Simulation summary

| Crystal | Space group | Theory | Remark | V/N [A^3/atom] |
|---|---|---|---|---|
| CsMgAgS2 | Cmme | PBEsol | - | 26.5 |
| nickel palladium platinum germanide NiPdPt₆Ge₄ | No. 6 | PBEsol | doubtful: it relaxed to a cell whose proportions differ from the given one's by over 8% | 15.0 |
| intermetallic WPt₂ | No. 191 | PET-OMat-S (machine-learned potential) | - | 15.6 |
| lithium calcium magnesium bromide Li₂CaMgBr₆ | No. 146 | PET-MAD-S 1.6 (machine-learned potential) | - | 26.0 |